Simulation summary

Co_Ni substitutional defect at the coincidence-site interface of NiAl(110) and Ta-terminated WC-structured TaN(0001), one solute atom per 1.51 nm², matched at 13:20 surface cells, rotated by 16.1°, TaN strained by 1.5% and -0.6%
functional: DFT (r2SCAN)
remark: not checked against measurements; an idealized interface, with no sites tried inside the TaN; the host has moments that may be an artifact; its electronic state is unsure; the conductor would break within itself first
free-surface segregation energy from a substitutional site in bulk NiAl (negative if bound), solute on the NiAl fracture surface: 0.01 eV

Mo substituting for Ni at the Σ3 (112)[1-10] symmetric tilt grain boundary in NiAl with the CsCl structure, one solute atom per 0.80 nm²
functional: DFT (r2SCAN)
remark: not checked against measurements
E(solute at its as-cleaved free-surface site) − E(solute substituted in bulk NiAl): 0.15 eV